First-principles data

MS0 run on Sc12Te11BrS12 in Imm2, orthorhombic finished: D(E) averaged from about 0.4 eV below to about 0.4 eV above EF = 0.261 states/eV per atom
PBEsol run on HfTiSb in P4/nmm, tetragonal, neutral missing Ti atom, supercell of 24 atoms finished: D(E) averaged from about 0.4 eV below to about 0.4 eV above EF = 0.696 states/eV per atom
HISS run on CuO in P42/mmc, Ge substituting for Cu, 1 in 16 (remark: doubtful: the cells may differ in a second way, such as a distortion that only some of them made, so their differences needn't come from the stated change) finished: D(E) averaged from about 0.4 eV below to about 0.4 eV above EF = 0.337 states/eV per atom
r2SCAN run on Ti3FeAl3Si2 in P31m, trigonal, Ni replacing Si, 1/6 substitution finished: D(E) averaged from about 0.4 eV below to about 0.4 eV above EF = 0.589 states/eV per atom
r2SCAN run on Ca2Rh3As in R-3m, rhombohedral finished: D(E) averaged from about 0.4 eV below to about 0.4 eV above EF = 0.502 states/eV per atom
r2SCAN run on 2H-NbS2, Re replacing Nb, doped with 12.5% rhenium (remark: doubtful: the cells may differ in a second way, such as a distortion that only some of them made, so their differences needn't come from the stated change) finished: D(E) averaged from about 0.4 eV below to about 0.4 eV above EF = 0.478 states/eV per atom
r2SCAN+SOC run on W3P in C2 finished: D(E) averaged from about 0.4 eV below to about 0.4 eV above EF = 0.573 states/eV per atom
r2SCAN run on Ta3B2 in P4/mbm, tetragonal, P replacing B, 1/12 substitution finished: D(E) averaged from about 0.4 eV below to about 0.4 eV above EF = 0.240 states/eV per atom
WC run on ordered Sc7Hf0.5Ti0.5 in Amm2, orthorhombic, neutral missing Sc atom (site 7 of 7), supercell of 32 atoms finished: D(E) averaged from about 0.4 eV below to about 0.4 eV above EF = 1.692 states/eV per atom
PBEsol run on Ti4N in Cmmm, orthorhombic, F replacing N, 1/6 substitution finished: D(E) averaged from about 0.4 eV below to about 0.4 eV above EF = 0.851 states/eV per atom
PBEsol run on Ru2RhCo2Al5 in P1, triclinic finished: D(E) averaged from about 0.4 eV below to about 0.4 eV above EF = 0.516 states/eV per atom
v2-sregTM run on Co2Si in Pnma, orthorhombic finished: D(E) averaged from about 0.4 eV below to about 0.4 eV above EF = 0.758 states/eV per atom, DOS spin polarization near EF = -7.07 %, max. atomic spin moment ms = 0.742 Bohr magnetons